{"formula": "hexagonal gallium nitride (10-10)/hexagonal aluminum nitride (10-10)", "xc": "r2SCAN+rVV10", "work of separation [J/m²]": 4.93, "shortest distance across [Å]": 1.87, "interface dipole [eV]": 0.473}
{"formula": "cubic HoTl(100)/C49 zirconium disilicide (010)", "xc": "r2SCAN+rVV10", "work of separation [J/m²]": 4.52, "shortest distance across [Å]": 2.90, "contact potential [eV]": -1.93}
{"formula": "cubic lithium chloride (100)/stannite-type silver zinc tin sulfide (001), coincidence cell 2", "xc": "r2SCAN+rVV10", "work of separation [J/m²]": 0.281, "shortest distance across [Å]": 2.84, "interface dipole [eV]": -0.658}
{"formula": "cubic iron(100)/cubic potassium magnesium fluoride (100)", "xc": "r2SCAN+rVV10", "remark": "this method failed a lab check: work of separation", "work of separation [J/m²]": 0.872}
{"formula": "Pm-3m ScAl3(100) on Pnma SrNbO3(010)", "xc": "r2SCAN+rVV10", "work of separation [J/m²]": 2.22, "shortest distance across [Å]": 2.01, "contact potential [eV]": 1.77}
{"formula": "cubic lithium chloride (100)/tetragonal copper zinc germanium sulfide (110), coincidence cell 2", "xc": "r2SCAN+rVV10", "work of separation [J/m²]": 0.250, "shortest distance across [Å]": 2.33, "interface dipole [eV]": -0.851}
{"formula": "indium monoselenide (0001) [P63/mmc]/orthorhombic SrGd2O4(001)", "xc": "r2SCAN+rVV10", "work of separation [J/m²]": 0.383, "shortest distance across [Å]": 2.99, "interface dipole [eV]": 0.179}
{"formula": "hexagonal strontium(0001)/hexagonal vanadium aluminum carbide (0001)", "xc": "r2SCAN+rVV10", "work of separation [J/m²]": 2.01, "shortest distance across [Å]": 3.06, "contact potential [eV]": -2.14}
{"formula": "sulvanite-type copper vanadium selenide (110)/hexagonal silicon nitride (10-10)", "xc": "r2SCAN+rVV10", "work of separation [J/m²]": 1.17, "shortest distance across [Å]": 2.01, "interface dipole [eV]": -1.13}
{"formula": "F-43m GaP(100) on I41/a SrWO4(001)", "xc": "r2SCAN+rVV10", "work of separation [J/m²]": 0.880, "shortest distance across [Å]": 2.07, "interface dipole [eV]": 1.16}
{"formula": "Fm-3m SrCl2(111) on P-3m1 MgCl2(0001)", "xc": "r2SCAN+rVV10", "work of separation [J/m²]": 0.133, "shortest distance across [Å]": 3.37, "interface dipole [eV]": -0.0345}
{"formula": "Pnma NaMgF3(010) on Pm-3m SrMnO3(100)", "xc": "r2SCAN+rVV10", "work of separation [J/m²]": 1.94, "shortest distance across [Å]": 1.94, "interface dipole [eV]": -1.29}